With DFT-r2SCAN, we obtain for BaCoSi2 [Pmmn] a T_lum (film thickness 10 nm) of 39 %.
Calculations on recoil-free γ-ray resonance absorption by iridium-193 in MnRhIrGa [F-43m] with DFT-r2SCAN yield an Ir quadrupole splitting of 0.18 mm/s, an Ir-site Vzz of 1.16 ×10²¹ V/m² and an asymmetry parameter η of the Ir EFG tensor of 0.00.